DFT results

[r2SCAN+rVV10] Cd3PI3 [Pm]: ΔEf = -0.5 eV per atom
[r2SCAN] GeHfIr [Pnma]: ΔEf = -0.9 eV per atom